Ag7Al3 (space group C2/m), (11-2) surface by r2SCAN => electron work function 4.66 eV
(001)-oriented SbSn5Te4 surface (space group I4/mmm) by r2SCAN => electron work function 4.49 eV
HfGe (space group Cmcm), (111) surface by r2SCAN => electron work function 4.19 eV
ditungsten nitride (W2N) (space group P63/mmc), (0001) surface plane by r2SCAN => electron work function 5.73 eV
BaAu5 (space group P6/mmm), (21-32) surface by r²SCAN+rVV10 => electron work function 3.93 eV
(010)-oriented Ga2OY4 surface (space group Cmce) by r2SCAN => electron work function 2.95 eV
NaAu4In2 (space group I4/mmm), (103) surface by r2SCAN => electron work function 4.08 eV
(041)-oriented CuDy3O surface (space group Cmcm) by r2SCAN => electron work function 3.22 eV